dissociative (e,2e) reaction of gas-phase MoF2(OH) leading to neutral MoF(OH) and the F⁺ ion by PBE0-D3(BJ)//ωB97X-D3(BJ) (remark: not checked against measurements) -> reaction threshold energy from thermochemistry at 0 K 22.82 eV
alpha-quartz SiO2 in P3221, As on O's site, in its lowest form at each charge by r2SCAN (remark: the spin is unsure; not checked against measurements) -> relaxation volume for q = +1, EF at the VBM 21.2 Å3, relaxation volume at charge +1, Fermi level at the bottom of the conduction band 36.1 Å3, change in formation energy per unit tensile biaxial strain in the (001) plane for charge state +1 with the Fermi level at the valence band maximum -75 meV/%, rate of change of the formation energy with uniaxial-stress tensile strain along [100], q = +1, Fermi energy at the valence band edge, lowest value over orientations -107 meV/%, upper limit over orientations of the formation energy vs. tensile strain slope, uniaxial stress along [100], charge +1, Fermi energy at the valence band edge 19 meV/%
gas-phase reaction NbI3 → NbI2 + I by a collision-limit estimate on ωB97M-V//PBE0-D3(BJ) (remark: not checked against measurements) -> log10 of the upper limit to the high-pressure-limit rate constant (s⁻¹) at 200 °C -13.7, log10 of the upper limit to the high-pressure-limit rate constant (s⁻¹) at 300 °C -8.5, log10 of the upper limit to the high-pressure-limit rate constant (s⁻¹) at 400 °C -4.8
Ir_2 cluster on the clean TiN(100) surface, before reaction with the surface by RPBE (remark: the same calculation in r2SCAN+rVV10 missed its lab check) -> energy of the heaped or upright form less the flat-lying form 0.67 eV
breakdown of SiCl2CH3 already adsorbed on ruthenium (0001) into CH3* and SiCl2* by r2SCAN+rVV10//rev-vdW-DF2 (remark: not checked against measurements) -> reaction energy E_rxn, non-interacting separate adsorbates -0.10 eV
cleavage of the P–F bond of [PH(O)2-F]⁻ by OH⁻ in water, 1 M etchant, +3 explicit H2O, direct reaction, no adduct formed by ωB97M-V/SMD//B3LYP-D4 (remark: this method missed its lab check; continuum solvation is poor at so high a charge) -> ΔEel(separated reactants → reactant complex) -34.1 kJ/mol, electronic energy of the transition state relative to the separated reactants (P-O forms and P-F breaks) 20.7 kJ/mol, ΔE_elec of the product complex vs. separated reactants -108.6 kJ/mol
tetragonal (P42/nmc) phase of ZrO2 doped with Zn on 6.25% of cation sites, with 3.12% of the O sites vacant for charge compensation, no applied stress, one SQS realization with cell contents Zr30Zn2O62 by r2SCAN+rVV10 -> V per cation 33.42 Å3
8-formula-unit cell of α-PbO2-phase TiO2 containing 1 Ga and 1 V in place of Ti atoms, most stable of the configurations tested, unstressed, P1 space group by r2SCAN+rVV10 (remark: not checked against measurements; the α-PbO2-type cell's phonons weren't tested) -> mean bond distance around Ti 1.934 Å, CN_eff(Ti) 5.4, mean bond distance around V 1.805 Å, CN_eff(V) 4.5, mean bond distance around Ga 1.977 Å, CN_eff(Ga) 5.9